Simulation summary

Q: What does ωB97X-D3(BJ) give for the gas-phase silylation NbCl5 + SiHCl3 → Nb(SiCl3)Cl4 + HCl?
A: The reaction entropy at 298 K and 1 bar is -16.5 J/(mol K) and the zero-point contribution to the reaction enthalpy is -6.0 kJ/mol.

Task: estimate the HSE06-D3(BJ)//r2SCAN+rVV10 result for trichloro(cyclopentadienyl)hafnium adsorbed on a full inhibitor layer of (dimethylamino)trimethylsilane (bound by SiMe3(NMe2) + H* → SiC3H9* + C2H7N; 2.8 per nm²), less one molecule per cell, on amorphous SiO2 with 4.1 OH/nm² (1.45 nm² of surface per supercell) (remark: not checked against measurements; one patch of a glass that a learned potential made; the slab has a lower form).
Answer: molecular adsorption energy (negative if bound) -0.87 eV

Q: What does r2SCAN give for a single interstitial Cu atom in a-CaMgSi2O6 (q = +1 e, averaged over the simulation cells) (remark: a learned potential made the glass)?
A: The Bader charge of Cu (at the transition state of migration) is 0.66 e, the net spin moment (at the transition state of migration) is 0 μB, the distance from Cu to its nearest atom (at the transition state of migration) is 1.90 Å and the strain energy of the glass (at the transition state of migration) is 1.29 eV.

Task: estimate the PBEsol ΔSCF on r2SCAN+rVV10 geometries result for a C atom (in C3H9Si; bonded to 3 H and Si; one of 3 alike) of the adsorbed product of the step SiMe3(NMe2) → SiMe3* + NMe2* on bare monoclinic HfO2(-111) (coverage 0.76 per nm²) (remark: its lab check passed, but had no case like this; the product may have lower forms).
Answer: core-level C 1s binding energy (from the vacuum level of the adsorbate-free surface, calibrated to one measured line) 289.50 eV

Q: What does DD-r2SCAN give for Pd substituting for Zn in wurtzite zinc monoxide (spin-polarized, total moment 2 μB at charge state 0 and 1 μB at charge state -1)?
A: The transition level above valence band (0/-1) is 2.94 eV and the transition level below conduction band (0/-1) is 0.41 eV.

Q: What does HSE06 give for F substituting for Se in 2H-molybdenum(IV) selenide (remark: this method missed its lab check on levels)?
A: The zero phonon line (electron capture at charge +1) is 0.83 eV, the relaxation energy (electron capture at charge +1) is 0.34 eV, the mean phonon energy (electron capture at charge +1) is 15 meV, the lower bound on the Huang Rhys factor (electron capture at charge +1) is 22.4, the classical barrier to nonradiative capture (electron capture at charge +1) is 0.17 eV and the emission peak if radiative (electron capture at charge +1) is 0.49 eV.

Q: What does HSE06-D3(BJ)//r2SCAN+rVV10 with a ωB97M-V cluster correction give for the etch step (*Si)2(*SiH)SiH + H(g) → (*Si)(*SiH)SiH2 + *Si• (H• breaking the Si-Si back bond) on H-terminated Si(100)-(2×1), one H per dimer atom (periodic surface cell, 1.18 nm² in area) (remark: not checked against measurements)?
A: The reaction energy (from the separated reactants to the product) is -0.96 eV.

Task: estimate the PBE0-D3(BJ)//ωB97X-D3(BJ) result for the gas-phase dissociative ionization e⁻ + AlCl2(hfac) → AlCl(hfac)⁺ + Cl + 2 e⁻ (hfac: hexafluoroacetylacetonato) (remark: not checked against measurements).
Answer: thermochemical threshold energy at 0 K 11.81 eV

Task: estimate the RPBE//rev-vdW-DF2 result for CH3CHC* dissociation to CH2CHC* + H* at the (110) surface of molybdenum.
Answer: activation barrier from the adsorbed reactant 0.49 eV

Task: estimate the transition-state theory on r2SCAN+rVV10 with PBEsol's prefactor result for a single Rh adatom at an A-type step on Rh(111) with Sb in every other edge site (remark: this method missed its lab check on barriers; the adatom is metastable, as it's lower once it enters or rearranges the surface; the slab's magnetism may be an artefact; the added element's arrangement is assumed; the prefactor is assumed, and may be tenfold off; only a scale, as the barrier is under 3 kT).
Answer: rate per path of descending the step by exchange (25 °C) 1.6e+12 s⁻¹, rate per path of descending the step by exchange (100 °C) 1.6e+12 s⁻¹, rate per path of descending the step by exchange (250 °C) 1.7e+12 s⁻¹ and rate per path of descending the step by exchange (400 °C) 1.7e+12 s⁻¹

Q: What does rev-vdW-DF2 give for the elementary step HN(CH3)2* + * → N(CH3)2* + H* on NiSi2(111) with Si termination (remark: not checked against measurements)?
A: The reaction energy (each species adsorbed separately) is -0.13 eV.

Task: estimate the r2SCAN on r2SCAN+rVV10 geometries result for a surface As atom (bonded to 2 Ga and In; 0.2 Å below the surface's top heavy atom; one of 3 alike) of bare In0.5Ga0.5As(110) (remark: the alloy is an ordered stand-in).
Answer: Bader charge of As (ground state) -0.63 e and Bader charge of As (with the core hole, counting its charge) -0.69 e

Q: What does HSE06 give for interstitial K in cubic Y2O3 in Ia-3 (remark: the carriers may be the host's own; a lower state may be missing; this method missed its lab check on levels)?
A: The zero phonon line (hole capture at charge 0) is 4.78 eV, the relaxation energy (hole capture at charge 0) is 1.25 eV, the mean phonon energy (hole capture at charge 0) is 51 meV, the lower bound on the Huang Rhys factor (hole capture at charge 0) is 24.7, the classical barrier to nonradiative capture (hole capture at charge 0) is 2.48 eV and the emission peak if radiative (hole capture at charge 0) is 3.53 eV.

Q: What does ωB97M-V//ωB97X-D3(BJ) give for the gas-phase dissociation TiCl3(NHtBu)⁺ → TiCl3⁺ + NHtBu (remark: not checked against measurements; the ion is at best metastable)?
A: The dissociation energy at 0 K is 3.41 eV.

Q: What does PBE0-D3(BJ)//ωB97X-D3(BJ) give for gaseous InCl2(NH2) (name: amidodichloroindium) (remark: not checked against measurements)?
A: The vertical ionization energy is 10.03 eV, the adiabatic ionization energy is 9.26 eV, the vertical electron affinity is 0.61 eV, the adiabatic electron affinity is 1.77 eV and the anion vertical detachment energy is 2.97 eV.

Task: estimate the r2SCAN result for an unsupported 1.9-nm-thick nanosheet with (111) faces, made of cubic metallic silver (Ag) in Fm-3m (thickness of 8 atomic planes).
Answer: density of states at the Fermi level 0.266 states/(eV atom)

Q: What does scalar-relativistic r2SCAN give for a neutral Tc atom interacting with a neutral Te atom in vacuum (ΔE = E_pair − ΣE_atom, lowest electronic state identified) (remark: not checked against measurements; r2SCAN's free Tc atom has a configuration that isn't the lowest in CCSD(T))?
A: The interaction energy (1.8 Å apart) is 5.985 eV, the interaction energy (2 Å apart) is -0.258 eV and the interaction energy (2.2 Å apart) is -2.782 eV.

Task: estimate the PBE0-D3(BJ)//ωB97X-D3(BJ) result for dissociative electron capture by gaseous C2H5F to form the CH2F⁻ anion and neutral CH3 (parent molecule: fluoroethane) (remark: not checked against measurements).
Answer: thermochemical threshold energy at 0 K 3.81 eV

Task: estimate the optB88-vdW//rev-vdW-DF2 result for the reaction AlI* → Al* + I* on Al-terminated Al3Ta(110) (remark: the same calculation in rev-vdW-DF2 missed its lab check; the saddle has no imaginary mode on a rigid slab).
Answer: energy of the transition state relative to the gas-phase reactant -1.49 eV

Task: estimate the CCSD(T)//ωB97X-D3(BJ) result for the gas-phase dissociation Nb(OH)4 → Nb(OH)3 + OH (remark: not checked against measurements; a ground state's spin is unsure).
Answer: bond dissociation energy at 0 K 4.40 eV

Task: estimate the PBE0-D3(BJ)//ωB97X-D3(BJ) result for the gas-phase dissociative electron attachment e⁻ + tBuCl → CH3CCl(CH2)CH3⁻ (as loosely held pieces) + H (parent molecule: tert-butyl chloride) (remark: not checked against measurements).
Answer: thermochemical threshold energy at 0 K 1.25 eV

Q: What does transition-state theory on rev-vdW-DF2//r2SCAN+rVV10 give for methoxo(methyl)bis(methylcyclopentadienyl)hafnium adsorbed on a full inhibitor layer of bis(dimethylamino)dimethylsilane (bound by SiMe2(NMe2)2 → SiC4H12N* + C2H6N*; 1.3 per nm²) on bare W(110) (1.48 nm² cell, gas at 10 Pa) (remark: not checked against measurements; with estimated vibrations)?
A: The log10 of the equilibrium fractional coverage by the intact molecule, ignoring reactions (250 °C) is -9.3.

Q: What does rev-vdW-DF2 give for the sublimation 1/4 Rh4F20(s) → RhF5(g) (molecular crystal, space group P21/c, 2 formula units per primitive cell) (remark: this method missed its lab check on differences between like compounds; a free molecule has an imaginary mode; a free molecule's electronic state is unsure)?
A: The change in zero-point energy on sublimation is -6.9 kJ/mol.

Task: estimate the PBE0-D3(BJ)//ωB97X-D3(BJ) result for gaseous WF (name: tungsten monofluoride).
Answer: electronic energy of the quartet relative to the sextet 0.68 eV

Task: estimate the r2SCAN+rVV10 result for an unsupported 13-cation-layer slab model of the (10-10) surface of α-Al2O3 (corundum, R-3c) (Miller indices referred to a 4.8 × 4.8 × 13.0 Å cell, clean surface) (remark: not checked against measurements).
Answer: spacing between cation layers 1 and 2 (counted from the surface, mean of both faces) 1.373 Å, spacing between cation layers 2 and 3 (counted from the surface, mean of both faces) 1.469 Å, spacing between cation layers 3 and 4 (counted from the surface, mean of both faces) 1.326 Å, spacing between cation layers 4 and 5 (counted from the surface, mean of both faces) 1.403 Å, spacing between cation layers 5 and 6 (counted from the surface, mean of both faces) 1.360 Å and spacing between cation layers 6 and 7 (counted from the surface, mean of both faces) 1.375 Å

Q: What does PBE0-D3(BJ) give for gaseous BCl3(NHMe2)?
A: The B-Cl distance (centre to ligand) is 1.827 Å, the B-N distance (centre to ligand) is 1.625 Å, the intrinsic atomic orbital charge on the central B is 0.13 e and the Bader charge on the central B is 2.05 e.

Task: estimate the LAK on r2SCAN geometries result for an H atom (of a hydroxyl; nearest O at 0.985 and 1.82 Å; its O has Zn at 2.11 Å (which has 4 O), In at 2.28 Å (5 O), In at 2.46 Å (5 O)) at an O vacancy holding two H (charge +2; as one H on metal and a hydroxyl; the missing O was bonded to 1 In, 1 Ga and 2 Zn; nearest metals Zn at 1.8 Å, Zn at 2.0 Å, Ga at 2.2 Å, In at 2.9 Å and Zn at 3.3 Å) in amorphous In-Ga-Zn oxide (In:Ga:Zn = 2:1:2) (remark: such values missed their lab check, which had only other elements; a learned potential made the glass).
Answer: quadrupole coupling C_Q of ²H 0.234 MHz and field-gradient asymmetry η 0.04

Task: estimate the RPBE//rev-vdW-DF2 result for the reaction H2* + Br* → HBr* + H* on N/Ti-terminated TiN(100) (remark: freeing the products takes more than this barrier; a reactant or product has no intact minimum).
Answer: activation barrier from the separately adsorbed reactants 1.88 eV

Q: What does transition-state theory with Eckart tunneling on PW6B95-D3(BJ)//ωB97X-D3(BJ) give for the gas-phase reaction SiCl(CH3)3 + SiH3NHSiH3 → Si(CH3)3(N(SiH3)2) + HCl (second reactant: a molecular model of an imide bridge; surface modeled: silicon nitride) (remark: not checked against measurements)?
A: The log10 of the rate constant in cm³ molecule⁻¹ s⁻¹ (100 °C, high-pressure limit) is -33.1, the log10 of the rate constant in cm³ molecule⁻¹ s⁻¹ (200 °C, high-pressure limit) is -29.4, the log10 of the rate constant in cm³ molecule⁻¹ s⁻¹ (300 °C, high-pressure limit) is -27.0 and the log10 of the rate constant in cm³ molecule⁻¹ s⁻¹ (400 °C, high-pressure limit) is -25.3.

Q: What does r2SCAN give for monoclinic (P21/c) HfO2 with uncompensated vacancies on 3.12% of the O sites (clamped to the polar phase's (111) plane at -2% biaxial strain, in its own lowest orientation, Hf32O62 cell) (remark: not checked against measurements; the monoclinic phase is strongly distorted)?
A: The shortest edge of the pseudocubic cell is 5.031 Å, the middle edge of the pseudocubic cell is 5.151 Å and the longest edge of the pseudocubic cell is 5.339 Å.

Q: What does r2SCAN+rVV10 give for Mg-Ti co-doped h-BN-like GaN (16.7% Mg, 16.7% Ti of cation sites), constrained to be planar (unstressed, disorder represented by a single Ga32Mg8Ti8N48 quasirandom cell)?
A: The volume per cation site is 22.29 Å³ and the c/a ratio is 1.332.

Task: estimate the B3LYP-D4/C-PCM with no outer waters result for [NbO(HPO4)(OH)2(H2O)]⁻ in aqueous solution (distorted octahedral, singlet, ligand bound by 2 phosphoryl O, protonated at phosphoryl O; ligand, in any protonation state: phosphate).
Answer: O-H bond length of the most positive H 0.972 Å, zero-point energy 212.6 kJ/mol and coordination number of Nb 6